DFT results

Task: estimate the r2SCAN (CP2K, on a learned potential's structure) result for a (10-12) grain boundary in Ru with S for its tight atom.
Answer: GB resistance-area product (RA) 0.5858 fΩ m²

Task: estimate the r2SCAN (CP2K, on a learned potential's structure) result for a Σ3 coincidence site lattice (CSL) boundary on the (111) plane of Cu.
Answer: GB resistance-area product (RA) 0.02614 fΩ m²

Task: estimate the LDA (CP2K, on a learned potential's structure) result for the Σ5(210) grain boundary of Cu doped interstitially with S at site 1.
Answer: GB resistance-area product (RA) 0.7495 fΩ m²

Q: What does LDA (SIESTA, on a learned potential's structure, single-ζ) give for a Σ3(112) grain boundary in Mo with S for its roomy atom?
A: The GB resistance-area product (RA) is 0.9682 fΩ m².